DFT results

Cs2Sn2Br5Cl in Pmc2_1 by r2SCAN+D3(BJ) (remark: doubtful: it includes the strain energy of another functional's geometry) => mixing energy relative to CsSnBr3 and CsSnCl3 in the Pnma structure 6.453 meV atom⁻¹
Cs4Sn4BrCl11 in Pm by HSE06 (remark: doubtful: the cell and its end members may not have kept one structure) => mixing energy relative to CsSnBr3 and CsSnCl3 in the Pnma structure -0.705 meV atom⁻¹